Calculated properties

Q: What does PBEsol give for B2 Ga1 O3 S3 Sr1 (P1) (remark: doubtful: the cell and its end members may not have kept one structure)?
A: The energy of mixing from SrGaB2O6 and SrGaB2S6 in the R-3 structure is -55.22 meV/atom.

Q: What does HSE06 give for Nb1 Pt2 (Fd-3m) (on the lattice of NbCo2) (remark: without LO-TO splitting)?
A: The highest zone-center phonon frequency is 511 cm-1.